Calculated properties

formula; space group; case; lab value; functional; remark; enthalpy of formation [eV atom⁻¹]
Zr₄Ti₃SnO₁₆; Pmm2; -; -; HSE; -; -3.13
Rb₃LuF₆; C2/m; -; -; r²SCAN; -; -3.54
SnTe; Pnma; -; SnTe (Fm-3m): formation enthalpy = -0.3261 eV/atom; r²SCAN; doubtful: it includes the strain energy of another functional's geometry; -0.25
Ti₄Rh₈Ni₃Pd; I4/mmm; -; -; PET-OMat-S (machine-learned potential); -; -0.59
ZrRhCuSi₂; I4̄m2; -; -; SG4; doubtful: it includes the strain energy of another functional's geometry; -0.85
VCrRuGa; F4̄3m; -; -; SCAN+rVV10; doubtful: it includes the strain energy of another functional's geometry; -0.39
VMo; Pmmn; -; -; PET-OMat-S (machine-learned potential); -; -0.09
In₃Ga₂As₄Sb; Cm; -; -; r²SCAN; -; -0.36
Ba2In2O5; P4/mmm; -; -; SevenNet-0 (machine-learned potential); -; -2.05
PuI₃; Cmcm; nanosheet, 1 monolayer; -; r2SCAN+D3(BJ); -; -1.64
Rh₈Cu; I4/mmm; -; -; optB86b-vdW; doubtful: it includes the strain energy of another functional's geometry; 0.06
Y₃CuAl₃Ge₂; P6̄2m; -; -; GGA-PBEsol; -; -0.72